## clean (0001) surface of cobalt, reaction HfCl4 → HfCl3* + Cl*, 0.84 nm² slab cell, gas phase at 10 Pa
transition-state theory on rev-vdW-DF2//r²SCAN+rVV10 results
remark: this method missed its lab check on sticking probabilities; the product can fall back, so it assumes a further step that takes 1 s
log10(net TOF / s⁻¹) at 150 °C, without competing reactions: 0.2
log10(net TOF / s⁻¹) at 250 °C, without competing reactions: 0.2
log10(net TOF / s⁻¹) at 350 °C, without competing reactions: 0.2
log10(net TOF / s⁻¹) at 450 °C, without competing reactions: -0.3

## amorphous Si3N4 with 4.3 NH2 and 4.3 NH per nm², reaction [C2H2N3]* + Ru(EtCp)2 → EtCp* + [C2H2N3]Ru(EtCp) (Ru(EtCp)2 = bis(ethylcyclopentadienyl)ruthenium) at a full inhibitor layer of 1,2,4-triazole (bound by triazole + NH2* → C2H2N3* + NH3; 3.4 per nm²), less one molecule per cell,, 1.16 nm² cell, gas at 10 Pa
transition-state theory on rev-vdW-DF2//r²SCAN+rVV10 results
remark: not checked against measurements; from a constrained structure, not a true saddle; its edge-sharing tetrahedra may be unusually reactive; one patch of a glass that a learned potential made; the final products' energy is unknown; the slab has a lower form; with estimated vibrations
log10(net TOF / s⁻¹) at 150 °C, without competing reactions: -54.1
log10(net TOF / s⁻¹) at 250 °C, without competing reactions: -44.0
log10(net TOF / s⁻¹) at 350 °C, without competing reactions: -37.2

## clean (110) surface of tungsten, reaction [C5H7O2]* + MoCp2H2 → H* + [C5H7O2]MoH(C5H5)2* (MoCp2H2 = bis(cyclopentadienyl)dihydridomolybdenum) at a full inhibitor layer of acetylacetone (enol) (bound by Hacac → C5H7O2* + ½ H2; 2.7 per nm²), 1.48 nm² slab cell, gas phase at 10 Pa
transition-state theory on optB88-vdW//r²SCAN+rVV10 results
remark: not checked against measurements; from a constrained structure, not a true saddle; the final products' energy is unknown; with estimated vibrations
log10(net TOF / s⁻¹) at 150 °C, without competing reactions: -58.4
log10(net TOF / s⁻¹) at 250 °C, without competing reactions: -47.5
log10(net TOF / s⁻¹) at 350 °C, without competing reactions: -40.0

## TiN (100), bare, reaction Ru(tmm)(CO)3 → Ru(tmm)(CO)2* + CO* (Ru(tmm)(CO)3 = tricarbonyl(trimethylenemethane)ruthenium) at a full inhibitor layer of thiophene (bound by thiophene → C4H3S* + ½ H2; 3.9 per nm²), less one molecule per cell,, 1.78 nm² slab cell, gas phase at 10 Pa
transition-state theory on optB88-vdW//r²SCAN+rVV10 results
remark: not checked against measurements; no saddle was found; the product can fall back, so it assumes a further step that takes 1 s; the products lie above the transition state; with estimated vibrations
log10(net TOF / s⁻¹) at 150 °C, without competing reactions: -13.4
log10(net TOF / s⁻¹) at 250 °C, without competing reactions: -11.8
log10(net TOF / s⁻¹) at 350 °C, without competing reactions: -12.0